Computed values

PBE+D3(BJ) run on hexagonal ScIn₂P₂As [P6̄m2], at p = 3 GPa finished: length of lattice vector a = 4.374 Å, c-axis length = 9.052 Å, mass per unit volume = 4.556 g/cm^3, average nearest-neighbor distance = 2.525 Å, distance from phosphorus to the closest atom in its first coordination shell = 2.525 Å, longest P bond length in the first coordination shell = 2.755 Å
DFT-r2SCAN run on trigonal LiAuSn₂ [P3̄m1], -0.5% [0001] uniaxial strain finished: length of lattice vector a = 4.386 Å, c-axis length = 5.416 Å, mass per unit volume = 8.122 g/cm^3, average nearest-neighbor distance = 2.750 Å, distance from lithium to the closest atom in its first coordination shell = 2.708 Å, longest Li bond length in the first coordination shell = 2.959 Å
DFT-PBEsol run on GePbCSn [P3m1], +1.5% biaxial strain in the (0001) plane finished: length of lattice vector a = 4.046 Å, c-axis length = 6.686 Å, mass per unit volume = 7.191 g/cm^3, average nearest-neighbor distance = 2.349 Å, distance from germanium to the closest atom in its first coordination shell = 2.581 Å, longest Ge bond length in the first coordination shell = 2.735 Å
DFT-PBE run on trigonal ordered Mg₀.₃₇₅Cd₀.₂₅Zn₀.₃₇₅O [P3m1], -1.5% [11̄00] uniaxial strain finished: length of lattice vector a = 3.323 Å, c-axis length = 21.94 Å, mass per unit volume = 4.868 g/cm^3, average nearest-neighbor distance = 2.011 Å, distance from oxygen to the closest atom in its first coordination shell = 1.977 Å, longest O bond length in the first coordination shell = 2.232 Å
DFT-PBE run on monoclinic NbTi₃Si₂Ge₂ [Pm], (001) in-plane biaxial strain of +3% finished: length of lattice vector a = 4.716 Å, cell length b = 3.746 Å, c-axis length = 7.342 Å, mass per unit volume = 5.606 g/cm^3, average nearest-neighbor distance = 2.600 Å, distance from germanium to the closest atom in its first coordination shell = 2.627 Å
DFT-PBE run on orthorhombic TaW₂MoP₄ [Pmm2], +1% [100] uniaxial strain finished: length of lattice vector a = 3.292 Å, cell length b = 6.454 Å, c-axis length = 5.644 Å, mass per unit volume = 10.64 g/cm^3, average nearest-neighbor distance = 2.472 Å, distance from tungsten to the closest atom in its first coordination shell = 2.478 Å
DFT-PBEsol run on monoclinic ordered Sn₀.₂₅Si₀.₇₅O₂ [C2] finished: length of lattice vector a = 7.219 Å, c-axis length = 7.238 Å, mass per unit volume = 2.929 g/cm^3, average nearest-neighbor distance = 1.651 Å, conventional unit cell angle β = 90.40 °
DFT-PBE run on NbMoO5 [Amm2], at 8 GPa finished: length of lattice vector a = 3.780 Å, cell length b = 3.819 Å, c-axis length = 12.80 Å, mass per unit volume = 4.831 g/cm^3, average nearest-neighbor distance = 1.888 Å, distance from oxygen to the closest atom in its first coordination shell = 1.811 Å
r2SCAN+rVV10 run on h-BN [P63/mmc], at 3 GPa finished: length of lattice vector a = 2.495 Å, c-axis length = 6.189 Å, mass per unit volume = 2.471 g/cm^3, average nearest-neighbor distance = 1.440 Å, distance from nitrogen to the closest atom in its first coordination shell = 1.440 Å, longest N bond length in the first coordination shell = 1.440 Å [measured: BN (hexagonal, P63/mmc) at ambient pressure: density = 2.26 g/cm³; BN (hexagonal, graphite type, P63/mmc) at ambient pressure: a = 2.51, c = 6.69 Å (298 K)]
DFT-PBE run on InGa2N3 [R3], +1.2% biaxial strain in the (0001) plane finished: length of lattice vector a = 5.856 Å, c-axis length = 16.20 Å, mass per unit volume = 6.135 g/cm^3, average nearest-neighbor distance = 2.009 Å, distance from gallium to the closest atom in its first coordination shell = 1.953 Å, longest Ga bond length in the first coordination shell = 2.061 Å
DFT-r2SCAN run on tetragonal Pd₃Ni₄Ge₄Si [I4mm], (001) in-plane biaxial strain of -1% finished: length of lattice vector a = 5.219 Å, c-axis length = 11.96 Å, mass per unit volume = 8.893 g/cm^3, average nearest-neighbor distance = 2.414 Å, distance from palladium to the closest atom in its first coordination shell = 2.401 Å, longest Pd bond length in the first coordination shell = 2.782 Å
DFT-PBE run on CuFeCoAu [Pmm2], +1.6% biaxial strain in the (001) plane finished: length of lattice vector a = 3.031 Å, cell length b = 3.074 Å, c-axis length = 5.798 Å, mass per unit volume = 11.54 g/cm^3, average nearest-neighbor distance = 2.537 Å, distance from gold to the closest atom in its first coordination shell = 2.674 Å
DFT-PBE run on orthorhombic ZrSiO₄ [Cmmm] finished: length of lattice vector a = 6.414 Å, cell length b = 6.613 Å, c-axis length = 2.984 Å, mass per unit volume = 4.810 g/cm^3, average nearest-neighbor distance = 1.867 Å [measured: ZrSiO4 (zircon, I41/amd): density = 4.5 g/cm³ (approximate theoretical density)]
PBE+U run on cubic NaGd₃F₁₀ [Fm3̄m] finished: length of lattice vector a = 11.84 Å
DFT-PBE run on cubic Mo₃Si [Fm3̄m] finished: length of lattice vector a = 6.201 Å, mass per unit volume = 8.801 g/cm^3, average nearest-neighbor distance = 2.685 Å [measured: Mo3Si (A15, Pm-3n): density = 8.97 g/cm³ (X-ray)]
DFT-PBEsol run on trigonal ordered Ga₀.₅Al₀.₅N [P3m1] finished: length of lattice vector a = 3.146 Å, c-axis length = 5.096 Å, mass per unit volume = 4.741 g/cm^3, average nearest-neighbor distance = 1.909 Å, distance from nitrogen to the closest atom in its first coordination shell = 1.898 Å, longest N bond length in the first coordination shell = 1.960 Å